{"formula": "CH₃CH(CH₃)NC(CH₃)NC(CH₂)CH₃(ads) → CH₃CH(CH₂)NC(CH₃)NC(CH₂)CH₃(ads) + H(ads) on the Cu(111) surface", "xc": "optB88-vdW//rev-vdW-DF2", "remark": "the same calculation in rev-vdW-DF2 missed its lab check", "activation barrier from the adsorbed reactant [eV]": 1.43}
{"formula": "amorphous Al2O3 with 7.2 OH per nm²", "case": "O atom (bonded to Mo) of intact adsorbed MoOCl4, coverage 0.90 per nm²", "xc": "PBEsol ΔSCF on r2SCAN+rVV10 geometries", "remark": "its lab check passed, but had no case like this; one small patch, and a learned potential made the glass; the surface is metastable, as it has a lower form; less sure, as electrons probably drifted into a level that the hole pulls down", "core-level O 1s binding energy (from the vacuum level of the adsorbate-free surface, calibrated to one measured line) [eV]": 536.91, "core-level O 1s binding-energy shift (relative to the substrate's own line) [eV]": 0.87}
{"formula": "interstitial B at the metastable form of the coincidence interface of Si-terminated NiSi2(111) with O-terminated α-quartz SiO2(0001)", "case": "one solute atom per 0.88 nm², matched at 7:4 surface cells, rotated by 19.1°, SiO2 strained by 2.4% and 2.4%", "xc": "RPBE", "remark": "the same calculation in r2SCAN missed its lab check; an idealized interface, with no sites tried inside the SiO2; the partner has distorted; the clean interface may be only metastable; the conductor would break within itself first; the fracture surfaces are metastable; the bare oxygen-rich face may have a lower form", "Rice-Wang change in the work of separation per solute atom (negative if embrittling) (solute on the NiSi2 fracture surface) [eV]": -0.10}
{"formula": "amorphous Ta2O5 with 4.7 OH per nm²", "case": "reaction pyridine → C5H5N(H)* (in which the surface's O-H bond parts, with what it took from the surface in brackets), 1.27 nm² cell, gas at 10 Pa", "xc": "transition-state theory on ωB97M-V//r2SCAN+rVV10", "remark": "r2SCAN+rVV10 missed its lab check on sticking probabilities; from a constrained structure, not a true saddle; one patch of a glass that a learned potential made; the product isn't quite the equation's; the slab has a lower form; with estimated vibrations", "log10 of the reverse rate constant in s⁻¹ (250 °C)": 12.4}
{"formula": "H_i in a-In-Ga-Zn-O (In:Ga:Zn = 3:1:1)", "case": "averaged over sites", "xc": "r2SCAN + transition-state theory", "remark": "a learned potential made the glass; not checked against measurements; in r2SCAN it would probably ionise first at some sites", "log10 of the lowest-barrier hop's rate per second (charge -1, H moves among the metals, at 100 °C)": 3.4, "log10 of the lowest-barrier hop's rate per second (charge -1, H moves among the metals, at 250 °C)": 6.0, "log10 of the lowest-barrier hop's rate per second (charge -1, H moves among the metals, at 400 °C)": 7.6}
{"formula": "CH₂ adsorbed on the hydroxylated anatase TiO₂ (001) surface (4.7 terminal OH nm⁻²)", "case": "coverage 0.78 × 10¹⁴ cm⁻², molecular state", "xc": "r2SCAN+rVV10", "remark": "not checked against measurements; the real surface's reconstruction is left out; at best metastable, as a reacted form is lower in r2SCAN+rVV10", "adsorption energy (negative if bound) [eV]": -2.36}
{"formula": "electron-induced heterolytic cleavage IrO₂H₂ → IrO₂H⁺ + H⁻ in the gas phase", "xc": "r2SCAN-D4//ωB97X-D3(BJ)", "remark": "not checked against measurements", "thermochemical threshold energy at 0 K [eV]": 12.01}
{"formula": "La at the position of one Hf atom in amorphous HfO₂ between Pt(111) electrodes", "case": "distance to the outermost electrode plane 8.9 Å, interface 2, in am-HfO₂, coordination 7 O, sheet density 9.9×10¹³ cm⁻²", "xc": "hybrid DFT (HSE06)", "remark": "one site in one model; the charge is unsure; run without spin", "charge state at the electrode's Fermi level [e]": -1}
{"formula": "layered hexagonal (held flat) ZnO with Li on 8.33% of the cation sites and In on 8.33% of the cation sites", "case": "stress-free, one quasi-random Zn40Li4In4O48 cell", "xc": "r2SCAN+rVV10", "mean Bader charge of Zn [e]": 1.31, "mean Bader charge of Li [e]": 0.90, "mean Bader charge of In [e]": 1.89, "mean Bader charge of O [e]": -1.32}
{"formula": "amorphous In-Ga mixed oxide with a molar In-to-Ga ratio of 3:1", "case": "In atom (bonded to 5 O at 2.10 to 2.24 Å), quenched structure 2, no defects", "xc": "DFT (r2SCAN)", "remark": "such values missed their lab check, which had only other elements; a learned potential made the glass", "quadrupole coupling C_Q of ¹¹⁵In [MHz]": 270, "field-gradient asymmetry η": 0.48}
{"formula": "F-loss channel forming TiF⁻ in DEA to gaseous TiF₂", "xc": "PBE0-D3(BJ)//ωB97X-D3(BJ)", "remark": "not checked against measurements", "thermochemical threshold energy at 0 K [eV]": 5.45}
{"formula": "3C-silicon carbide", "sg": "F4̄3m, No. 216", "case": "Na atom occupying a Si lattice site (Na(Si))", "xc": "r2SCAN with HSE06 band edges", "remark": "a further charge may be stable; a charge may not be stable", "lowest stable charge [e]": -2}